Computed values

r²SCAN+rVV10 predicts that the CuAlS2(110) [I-42d]/ZnS(110) [F-43m] interface (remark: this method missed its lab check) has a conduction band step from ZnS to CuAlS2 of 0.48 eV.
r²SCAN+rVV10 predicts that TiN(001)/Mo2C(101) has a separation between the metal and substrate slabs of 1.93 Å.
r²SCAN+rVV10 gives ErMg(110) [Pm-3m]/YbIn(110) [Pm-3m] a work of interfacial separation of 2.23 J m⁻², a shortest film–substrate distance of 3.18 Å and a V_CPD of 0.17 eV.
r²SCAN+rVV10 gives Ti(0001)/CdF2(110) (remark: this method failed its lab check) a work of separation (WoS) of 3.56 J m⁻², a work of adhesion (capped at twice the metal surface energy) of 3.56 J m⁻² and a Young contact angle θ_Y of 61 °.